Computed values

MoSSe, nanosheet, under an in-plane biaxial strain of +1.5% / GFN1-xTB (tight binding) / total energy per atom referenced to zero strain 4.394 meV per atom / mean in-plane stress (σxx + σyy)/2 (negative in compression) 1.437 N/m
NiCo3Fe4 [Pmm2] / SevenNet-l3i5 (machine-learned potential) / incompressibility 114 GPa
MoTaS4, nanosheet, under an in-plane biaxial strain of +1.5% / DFT-PBE / electronic density of states near the Fermi level (within about 0.2 eV) 0.416 states/eV per atom / total energy per atom referenced to zero strain 6.671 meV per atom / mean in-plane stress (σxx + σyy)/2 (negative in compression) 2.198 N/m
ZrSi3C2Ge2 [P3m1] / rev-vdW-DF2 / ΔEf 0.07 eV per atom
Al3GaMg2O8 [Cm] / MACE-MPA-0+D3(BJ) (machine-learned potential) / incompressibility 177 GPa
aluminium antimonide (AlSb) / GW (G0W0 from PBEsol) / calculated smallest valence-to-conduction band gap at the same k-point 1.970 eV [lab value: smallest direct gap = 2.3 eV (300 K)]
NbGaPb2O6 [Amm2] / DFT-PBE / mean atomic volume 13.4 Å³/atom
Li2CaGeO4 [I-42m], -0.5% biaxial strain in the (001) plane / r²SCAN+rVV10 / direction-averaged hole mass mh (harmonic mean) 2.232 m_0 / total energy per atom referenced to zero strain 0.335 meV per atom / mean in-plane normal stress in the tension-positive convention -1.018 GPa
W2SeO9 [P4/mmm], at 3 gigapascals / DFT-PBE / volume change -1.503 %
SnGe3O8 [Immm], -2.4% uniaxial strain parallel to [010] / PET-OMAD-S (machine-learned potential) / total energy per atom referenced to zero strain 7.004 meV per atom / uniaxial normal stress (compression negative) -9.379 GPa
RuAg [P-6m2] / DFT-PBEsol / electronic density of states near the Fermi level (within about 0.2 eV) 1.408 states/eV per atom / average band velocity magnitude at EF 3.421 10⁵ m/s / electron spin polarization in an energy window around EF 0.00 % / maximum local spin moment 0.159 Bohr magnetons
ZnMgO2 [Pmn21] / rigid-ion Morse (force field) / ΔE vs. P3m1 order -1.080 meV per atom
V3NdSr2O8 [C2/m] / PBE+U / mean atomic volume 13.5 Å³/atom
Ge2As2Te5 [P-3m1], +1% uniaxial strain along [11-20] / DFT (LDA) / mean atomic volume 25.9 Å³/atom
GeSiO4 [P21], -1.6% biaxial strain in the (001) plane / DFT-PBEsol / mean atomic volume 14.3 Å³/atom
β-silver sulfoiodide / DFT-PBE / calculated band-gap energy 0.64 eV [lab value: optical gap = 1.11 eV (β, 298 K, annealed, photoacoustic spectroscopy)]